When Li2SrS2 (space group Pnma) is calculated with r2SCAN meta-GGA, the bulk modulus B0 is 47 GPa.
When Na3Ga3SiSe8 (space group P422, No. 89) is calculated with HSE06 hybrid DFT, the calculated energy band gap is 2.68 eV.
We ran DFT (PBEsol) on CsNaO (space group P213) and found that its shear modulus G is 11 GPa and its Young's modulus is 29 GPa.
When ZnAl2SiN4 (space group Pmc21, No. 26) is calculated with r2SCAN meta-GGA, the atomic volume is 10.3 Å³ per atom.